Calculated properties

* In2GaP3 in Pmm2, As substituting for P (site 4 of 4), 1 in 12: r2SCAN substitution energy 0.07 eV
* orthorhombic IrPTe in No. 61, tin substituting for phosphorus, site fraction 1/8: HSE06 (remark: doubtful: it includes the strain energy of another functional's geometry) substitution energy 1.95 eV
* tetragonal InAsS₄ in No. 82, zinc substituting for indium, site fraction 1/5: PBEsol substitution energy 1.06 eV
* tetragonal PtPd₉Ag₂ in No. 123, magnesium substituting for silver, site fraction 1/4: SevenNet-l3i5 (machine-learned potential) substitution energy -2.04 eV
* chalcopyrite silver gallium ditelluride, tungsten substituting for silver, site fraction 1/8: MACE-MPA-0 (machine-learned potential) substitution energy 3.82 eV
* tetragonal Pt₂AgS₄ in No. 141, bromine substituting for sulfur, site fraction 1/16: PBEsol substitution energy 0.57 eV
* orthorhombic CaAs₂ in No. 62, germanium substituting for arsenic (7-fold site), site fraction 1/16: HSE06 (remark: doubtful: it includes the strain energy of another functional's geometry) substitution energy 0.69 eV
* orthorhombic ordered Mg₀.₇₅Hg₀.₂₅S in No. 65, phosphorus substituting for sulfur (next to 2 Hg and 4 Mg), site fraction 1/16: optPBE-vdW (remark: doubtful: it includes the strain energy of another functional's geometry) substitution energy 2.41 eV
* trigonal HfPdIn in No. 157, mercury substituting for indium, site fraction 1/9: OFR2 (remark: doubtful: it includes the strain energy of another functional's geometry) substitution energy 0.34 eV
* monoclinic Ba₂HgO₂Br₂ in No. 12, sulfur substituting for bromine, site fraction 1/8: PET-OMat-S (machine-learned potential) substitution energy 2.56 eV
* Si4C in I41/amd, P substituting for Si (next to 2 C), 1 in 40: LDA (remark: doubtful: it includes the strain energy of another functional's geometry) substitution energy 0.58 eV
* Pt6Ni5Si in C2/m, Ag substituting for Ni (site 3 of 3), 1 in 15: SCAN+rVV10 (remark: doubtful: it includes the strain energy of another functional's geometry) substitution energy 1.26 eV
* tetragonal Pd₄AuCu₃ in No. 123, nickel substituting for copper (site 2 of 3), site fraction 1/12: MACE-MPA-0 (machine-learned potential) substitution energy 0.38 eV
* monoclinic zirconium trisulphide (ZrS₃) in No. 11, bismuth substituting for zirconium, site fraction 1/8: LDA (remark: doubtful: it includes the strain energy of another functional's geometry) substitution energy 5.41 eV
* trigonal Sn₂Si₉C in No. 156, cobalt substituting for silicon (site 6 of 9), site fraction 1/27: LDA (remark: doubtful: it includes the strain energy of another functional's geometry) substitution energy 1.48 eV
* orthorhombic potassium metaplumbate (K₂PbO₃) in No. 36, nitrogen substituting for oxygen (next to 2 Pb), site fraction 1/18: LDA (remark: doubtful: it includes the strain energy of another functional's geometry) substitution energy 4.65 eV
* MoCr4Pt in F-43m, W substituting for Cr, 1 in 16: optB88-vdW substitution energy 0.57 eV
* orthorhombic Y₅Ni₂Te in No. 69, selenium substituting for tellurium, site fraction 1/4: HSE06 substitution energy -0.25 eV
* monoclinic TaMo₃Ge₇Si in No. 6, hafnium substituting for molybdenum (next to 9 Ge), site fraction 1/6: HSE06 substitution energy 0.27 eV
* monoclinic ordered Ga₀.₈₇₅Al₀.₁₂₅Sb in No. 8, cadmium substituting for gallium (site 5 of 7), site fraction 1/21: PBEsol+D3 (remark: doubtful: it includes the strain energy of another functional's geometry) substitution energy 0.68 eV
* tetragonal U₂Co₂In in No. 127, yttrium substituting for uranium, site fraction 1/12: r2SCAN substitution energy -1.20 eV
* monoclinic ordered Ge₀.₇₅Si₀.₂₅C in No. 8, phosphorus substituting for carbon (site 3 of 3), site fraction 1/16: vdW-DF3-opt2 (remark: doubtful: it includes the strain energy of another functional's geometry) substitution energy -0.05 eV
* FeCo2Ga in Fm-3m, Zr substituting for Ga, 1 in 8: PBEsol substitution energy 0.95 eV
* CaF2-type nickel disilicide, rhenium substituting for nickel, site fraction 1/8: PBEsol substitution energy 1.36 eV
* MnPd4Cu3 in P4/mmm, Ag substituting for Cu (site 2 of 3), 1 in 12: N12 (remark: not the ground state; doubtful: it includes the strain energy of another functional's geometry) substitution energy 0.43 eV
* karrooite (magnesium dititanate) in No. 63, cobalt substituting for titanium, site fraction 1/12: HSE06 (remark: doubtful: it includes the strain energy of another functional's geometry) substitution energy 8.12 eV
* η-carbide-type Ti₄Cu₂O, niobium substituting for copper, site fraction 1/8: PBEsol substitution energy 1.11 eV
* IrNi7 in Fm-3m, In substituting for Ir, 1 in 4: SOGGA (remark: doubtful: it includes the strain energy of another functional's geometry) substitution energy -0.17 eV
* NaN3 in R-3m, C substituting for N (4-fold site), 1 in 39: BEEF-vdW (remark: doubtful: it includes the strain energy of another functional's geometry) substitution energy 2.57 eV
* hexagonal Ti₂PBi in No. 194, sulfur substituting for phosphorus, site fraction 1/8: r2SCAN substitution energy -0.47 eV
* orthorhombic germanium disulphide (GeS₂) in No. 43, lithium substituting for germanium (site 1 of 2), site fraction 1/12: rev-vdW-DF2 (remark: doubtful: it includes the strain energy of another functional's geometry) substitution energy 1.74 eV
* Sn4Ge3Si3 in Cm, Pb substituting for Ge (site 1 of 3), 1 in 9: PBEsol substitution energy 0.36 eV